First-principles data

We ran r²SCAN+rVV10 on the band of the bend of OH bonded to Si (mixed with the Si-O stretch of OH bonded to Si; 2 modes per cell) at the reacting site before the step O-HfCl3* + NH3 → O-HfCl2(NH2)* + HCl (earlier: HfCl4 binds at O-H and loses Cl as HCl) on α-cristobalite SiO2(101) with 4.9 single silanols per nm² (1.6 nm² cell) (remark: not checked against measurements) and found that its infrared intensity (per cell, field normal to the surface) is 93 km/mol.
When the band of the antisymmetric Ge-H stretch of GeH3 bonded to Si (one mode per cell) at the reacting site before the step GeH3* → GeH* + H2(g) (at two bonded surface atoms (Si-GeH3 and Si-H)) on otherwise H-covered Si(110) (1.3 nm² cell) is calculated with DFT (PBEsol) (remark: not checked against measurements; rough, from few k-points), the infrared intensity (per cell, summed over both in-plane directions) is 170 km/mol.